Computed values

When HfO₂:Y (Pca2₁, 6.25% cation-site substitution, 1.56% of O sites vacant for charge balance) (-2% biaxial strain relative to the polar phase's (111) plane, lowest-energy orientation for this phase, one Hf₃₀Y₂O₆₃ SQS cell) is calculated with DFT-LDA (remark: not checked against measurements), the smallest pseudocubic lattice constant is 4.968 Å, the b_pc (a_pc ≤ b_pc ≤ c_pc) is 4.997 Å and the longest pseudocubic lattice parameter is 5.146 Å.
When a Ga vacancy near the interface of pseudomorphic Al0.5Ga0.5N on GaN(0001) (1.6 Å into the Al0.5Ga0.5N from interface 1, the Ga face, (0001), of GaN against Al0.5Ga0.5N, at a site bonded to 4 N) is calculated with HSE (remark: one site in one model), the M_tot (spin) for charge state -2 is 1 μB, the R_min(N-N) across the vacancy (charge -2) is 3.50 Å and the largest local magnetic moment by Hirshfeld analysis, on N, charge state -2 is 0.74 μB.
When W(CO)6 adsorbed on α-cristobalite SiO2(101) with 4.9 F per nm² (coverage 0.61 per nm², intact) is calculated with HSE06-D3//r2SCAN+rVV10 (remark: not checked against measurements), the E_ad (negative values indicate attraction to the surface) is -0.57 eV.
We ran RPBE//rev-vdW-DF2 on N₂H₄ on (111)-oriented rhodium with a preadsorbed MeCp density of 1.9 × 10¹⁴ cm⁻² (simulation cell of 1.57 nm² in the surface plane) (remark: the same calculation in rev-vdW-DF2 missed its lab check on clean surfaces) and found that its adsorption energy, with more negative values meaning stronger binding is -0.27 eV.
We ran r2SCAN+rVV10 on the etch step F2(g) → F (on a further Si and its neighbour Si) + F (on the site's own Si), with the surface's Si-Si parted (the first reaction of F2 near the Si-Si chain bond of (*Si)(*SiH)SiF2; once the site has reacted with 1 HF) on Si(110):H (1 H per top Si) (periodic slab with a lateral area of 1.25 nm²) and found that its dipole change Δμ per cell along the outward surface normal (adsorbed-product state minus starting surface) is -0.08 e Å.
We ran RPBE//rev-vdW-DF2 on SiHCl on the Co/Si-terminated CoSi(100) surface at an initial Si adatom coverage of 13.7 nm⁻² (simulation cell of 1.17 nm² in the surface plane) (remark: the same calculation in rev-vdW-DF2 missed its lab check on clean surfaces) and found that its formation energy w.r.t. SiH₄(g) + HCl(g) + H₂(g) is -0.77 eV and its coverage-induced change in adsorption energy from the clean surface (positive if weaker) is 0.29 eV.
We ran optB88-vdW//rev-vdW-DF2 on the reaction cyclo[CH(SiI)CHCHCHCH]* → cyclo[CH(Si)CHCHCHCH]* + I* on Si-terminated HfSi(210) (axes b < c < a) (remark: the same calculation in rev-vdW-DF2 missed its lab check; the top lies below the separated reactants or products) and found that its reaction barrier measured from the adsorbed reactant is 0.24 eV.
We ran r²SCAN on fluorine-site oxygen paired with fluorine-site oxygen in fluorite calcium difluoride (energetically preferred configuration in each charge state) (remark: the supercell may bias an open shell's anisotropy; not checked against measurements) and found that its minimum dE_f/dε over defect orientations for biaxial tensile strain in the (001) plane, q = +1, E_F at the VBM is -110 meV/%, its maximum dE_f/dε over defect orientations for biaxial tensile strain in the (001) plane, q = +1, E_F at the VBM is -33 meV/%, its rate of change of the formation energy with uniaxial-stress tensile strain along [110], q = +1, Fermi energy at the valence band edge, lowest value over orientations is -54 meV/% and its max ∂E_form/∂ε for [110] uniaxial stress, tension positive, maximum taken over orientations, charge state q = +1, ε_F = VBM is -5 meV/%.
We ran r²SCAN on sulfur-site nitrogen paired with molybdenum-site rhenium in 2H-molybdenum(IV) sulfide (2H polytype, at the measured lattice, charge 0, Cs symmetry, local vibrational mode: the 3rd highest of 4) and found that its harmonic wavenumber ν̃ is 546 cm⁻¹ and its harmonic vibrational frequency with the defect's ¹⁴N replaced by ¹⁵N is 529 cm⁻¹.
We ran LC-ωPBE-D3(BJ)/SMD//B3LYP-D4 with no outer waters on the aqueous conversion of [Bi(C3H4N2)2(H2O)6]³⁺ (dodecahedral, singlet, ligand bound by 2 ring N, protonated at ring N ×2) to [Bi(C3H4N2)2(H2O)4]³⁺ (pentagonal pyramidal, singlet, ligand bound by 2 ring N, protonated at ring N ×2) (balanced by liquid water; ligand, in any protonation state: imidazole) (remark: not checked against measurements) and found that its change in standard Gibbs free energy at 25 °C is -9.9 kJ mol⁻¹.
We ran harmonic transition-state theory on RPBE//rev-vdW-DF2 on the reaction Mo(CH2CHCH2)Cp(CO)2* → Mo(CH2CHCH2)(CO)2* + (Cp)* on Mo(110) precovered with 4.6 O per nm² (simulation cell of 1.75 nm² in the surface plane) (remark: the barrier may be too high, as the path starts above the reactants' lowest state; any barrier to entering the layer is left out; DFT didn't follow the whole path; may be too fast, as any rise to the separated fragments isn't counted) and found that its log₁₀ of the reaction probability per gas-surface collision at 300 °C, without blocking by the layer is -11.8.
When the gas-phase dissociative ionization e⁻ + Co(vtms)(CO)2(NO) → Co(vtms)(CO)2⁺ + NO + 2 e⁻ (vtms: vinyltrimethylsilane) is calculated with ωB97M-V//ωB97X-D3(BJ) (remark: not checked against measurements; far from the other functionals; spin-contaminated), the thermodynamic threshold (T = 0 K) is 7.52 eV.
When an F atom (bonded to 2 Hf of the surface; accepting an H bond from O) of reacted hexafluorobutadiene (split into F (on Hf) and C4F5 (on O)) on hydroxylated m-HfO₂(-111) with 2.3 terminal OH, 2.3 bridging OH and 2.3 H₂O per nm² (surface coverage 0.76 nm⁻²) is calculated with PBEsol ΔSCF on r2SCAN+rVV10 geometries (remark: not checked against measurements; other products may be lower), the F 1s CLS relative to the F atom bonded to C in gas-phase C₄F₆, d(F–C) 1.31 Å is -5.10 eV.
When a free-standing 2.2 nm thick (0001) film of NbSi2 (P6222) (10 atomic layers, 300 K, current along [10-10]) is calculated with RPBE on rescaled r2SCAN geometries (remark: not checked against measurements), the Sharvin conductance per unit width with E_F shifted by -0.2 eV is 10.3 G₀/nm, the Sharvin conductance per unit width with E_F shifted by -0.1 eV is 10.7 G₀/nm, the Sharvin conductance per unit width with E_F shifted by +0.1 eV is 10.2 G₀/nm and the Sharvin conductance per unit width with E_F shifted by +0.2 eV is 9.26 G₀/nm.
When C atoms dispersed at random in the lattice interstices of nickel monoaluminide (NiAl) (Pm-3m) (c = 6.1/100 per lattice site, initialized at the position found in a DFT site search) is calculated with GGA-PBEsol (remark: the interstitials may not be on their most stable site; many interstitials left their starting site; a cell changed shape, which a film might not allow; not fully relaxed), the energy shift per interstitial if initialised instead on the learned-potential site is 0.02 eV.
When the gas-phase adduct of NbF₅ with CH₃SH preceding protonolysis to Nb(CH₃S)F₄ and HF (singlet state) is calculated with ωB97X-D3(BJ), the length of the Nb–F bond that is cleaved in the reaction is 1.87 Å, the MBO of the Nb–F bond that breaks in the reaction is 0.92, the length of the H–S bond that is cleaved in the reaction is 1.34 Å, the MBO of the H–S bond that breaks in the reaction is 0.95, the Nb-S internuclear distance for the bond formed in going from reactants to products is 2.72 Å and the Mayer bond order of the Nb–S bond formed in the reaction is 0.49.
We ran r2SCAN+rVV10 on Hf₀.₅Zr₀.₅O₂ (polar orthorhombic, No. 29) doped with La and Mo on 12.5% and 6.25% of the cation sites respectively (zero external stress, one Hf₁₃Zr₁₃La₄Mo₂O₆₄ SQS supercell, one domain, index 1 for the long axis and 3 for the polar axis, pointing along P relative to fluorite) (remark: not checked against measurements) and found that its C44 is 71 GPa, its C55 is 56 GPa and its C66 is 94 GPa.
When a wurtzite-type ZnO(0001) capacitor with O-terminated IrO₂(101) electrodes at zero bias (8 cation planes thick, rutile IrO2 strained to fit the film, abrupt single-domain model) is calculated with RPBE on r2SCAN+rVV10 geometries (remark: the same calculation in HSE06 missed its lab check; sensitive to spin; a band edge is near the Fermi level in r2SCAN+rVV10, so carriers may spill into the film), the conduction-band offset from the electrode Fermi level (P away from the interface) is 0.48 eV, the electron barrier Φ_e at the interface with positive bound polarization charge is -0.16 eV, the φ_Bp at the interface where P points from the electrode into the film is 0.44 eV and the hole barrier height for polarization directed toward the interface is 1.08 eV.
When a C atom (bonded to 4 Si at 1.94 to 1.96 Å; 1.2 Å from the defect's centre; 0.6 Å into the 4H-SiC from the interface at the C face (000-1) of 4H-SiC) at an O vacancy (charge 0; 0.6 Å into the amorphous SiO2 from the interface at the C face (000-1) of 4H-SiC) in a stack of nitrided SiO₂/4H-SiC (polar faces) is calculated with HSE06 ΔSCF (remark: atoms' shifts narrowly missed their lab check; one small model of the interface; a lower structure may be missing), the C 1s core-level shift relative to the mean binding energy inside defect-free 4H-SiC is 1.03 eV.
When the aqueous cleavage of the Si-O bond of Si(OSiH3)(OH)F-OSiH3 (a cluster model of SiO2) by two HF (3 further explicit waters, etchant at 1 mol/L, its parts already together, associative path) is calculated with ωB97M-V/SMD//B3LYP-D4 (remark: this method missed its lab check), the overall free-energy barrier ΔG‡ (25 °C, largest climb from the reactants or any earlier minimum) is 47.6 kJ mol⁻¹ and the log10 of the per-bond transition state theory rate in s⁻¹ at 25 °C with 1 M preformed etchant complex is 4.5.
When ZnEt2 adsorbed on bare monoclinic ZrO2(001) (coverage 0.93 per nm², intact) is calculated with r2SCAN+rVV10 (remark: the surface is metastable, as it has a lower form), the energy cost of deforming the surface to its adsorbed geometry is 0.60 eV, the energy cost of distorting the adsorbate from its free geometry to its adsorbed geometry is 0.88 eV, the ΔE_int of the deformed adsorbate and slab is -3.35 eV and the ΔE_c,nl on adsorption (nonlocal dispersion term) is -0.58 eV.
When the reaction Sc(Me-amd)3* → Sc(Me-amd)2* + Me-amd* on Al/Sc-terminated Al3Sc(111) precovered with 2.5 CH3CH(CH2)CH3 per nm² (2.03 nm² cell, Me-amd: N,N'-dimethylacetamidinate) is calculated with harmonic transition-state theory on RPBE//rev-vdW-DF2 (remark: may be too fast, as any rise to the separated fragments isn't counted), the log₁₀ of the reaction probability per gas-surface collision at 300 °C, without blocking by the layer is -43.0.
When gallium-site beryllium paired with the fluorine interstitial in wurtzite gallium(III) nitride (charge 0, atom: N with 1 F at 1.54 Å and 3 Ga at 1.94 to 2.00 Å, 1.5 Å from the defect) is calculated with r²SCAN, the ground-state partial charge on nitrogen from Bader analysis is -0.82 e and the N Bader charge variation ΔQ with respect to the perfect lattice is 0.79 e.
When substitutional oxygen in carbon (C) (Fd-3m) (charge -1, Cs but nearly C2v symmetry, atom: the defect's O, with 2 C as neighbours) is calculated with HSE06 at r2SCAN's lattice, the Einstein frequency along the stiffest axis (all other atoms fixed) is 906 cm⁻¹.